r2SCAN+rVV10 predicts that the reaction O-H* + InMe3 → O-InMe2* + CH4 (InMe3 = trimethylindium) at a full inhibitor layer of (dimethylamino)trimethylsilane (bound by SiMe3(NMe2) + H* → SiC3H9* + C2H7N; 2.5 per nm²), less one molecule per cell, on amorphous HfO$_{2}$ film surface with an areal OH density of 6.7/nm² (1.19 nm² surface unit cell) (remark: one patch of a glass that a learned potential made) has a net Bader charge of the reacting H atom at the TS of 0.44 e, a net Bader charge of the reacting In atom at the TS of 1.40 e and a net Bader charge of the reacting C atom at the TS of -0.43 e.
transition-state theory on optB88-vdW//r2SCAN+rVV10 predicts that tetrakis(dimethylamido)hafnium adsorbed on a full inhibitor layer of 3-hexyne (bound by hexyne + H* → C6H11*; 3.1 per nm²), less one molecule per cell, on TiN(111) with θ(O) = 1 at the next N sites and θ(H) = 1/3 on top of the O (1.62 nm² surface unit cell) (remark: not checked against measurements; with estimated vibrations) has a base-10 logarithm of the rate constant for desorption of the intact molecule in s⁻¹ at 150 °C of 10.5 and a base-10 logarithm of the rate constant for desorption of the intact molecule in s⁻¹ at 250 °C of 12.2.
transition-state theory on optB88-vdW//r2SCAN+rVV10 gives HfCl4 adsorbed on a full inhibitor layer of phenol (bound by phenol + OH* → C6H5O* + H2O; 4.1 per nm²) on amorphous SiO$_{2}$ film surface with an areal OH density of 4.1/nm² (supercell area 1.45 nm², p$_{gas}$ = 10 Pa) (remark: not checked against measurements; one patch of a glass that a learned potential made; the slab has a lower form; with estimated vibrations) a log10(equilibrium coverage) of the molecularly adsorbed species at 250 °C, as a fraction of sites and with reactions neglected of -6.6.
transition-state theory on optB88-vdW//r2SCAN+rVV10 predicts that (cyclopentadienyl)tris(dimethylamido)hafnium adsorbed on a full inhibitor layer of ethanethiol (bound by EtSH → C2H5S* + ½ H2; 6.1 per nm²) on clean tungsten (110) surface (supercell area 1.48 nm², p$_{gas}$ = 10 Pa) (remark: not checked against measurements; with estimated vibrations) has a log10(equilibrium coverage) of the molecularly adsorbed species at 250 °C, as a fraction of sites and with reactions neglected of -9.0.
r2SCAN+rVV10 gives the reaction HfCl4 → HfCl3* + Cl* at a full inhibitor layer of butyltrihydroxysilane (bound by Si(nBu)(OH)3 → SiC4H11O3* + ½ H2; 5.4 per nm²) on clean copper (111) surface (1.48 nm² surface unit cell) (remark: not checked against measurements; from a constrained structure, not a true saddle; includes a rearrangement of the surface; the reference layer relaxed to a lower form; the top may be a constrained point on the way into the layer) a saddle-point energy relative to the isolated reactants of 1.04 eV and a change in transition-state energy on inhibition, inhibited minus uninhibited, most favourable site on each surface of 2.15 eV.